DFT results

| Compound | System | Functional | Remark | Smallest bond length between Rh of the adsorbate and Si of the surface [Å] | Smallest bond length between Cl of the adsorbate and Si of the surface [Å] | Maximum Rh–C bond distance in the adsorbate [Å] | C–O bond length in the adsorbate [Å] | Rh–Cl bond length in the adsorbate [Å] |
|---|---|---|---|---|---|---|---|---|
| RhCl(CO)₂ on MnP-type RhSi(011) (axes b < a < c), Si termination, precovered with 12.6 Si per nm² | surface cell area 1.58 nm² | rev-vdW-DF2 | the surface itself rearranges; an adsorbed state may be short-lived; it may split as it lands; the search may have missed a lower arrangement of the layer | 2.37 | 2.17 | 1.93 | 1.15 | 2.72 |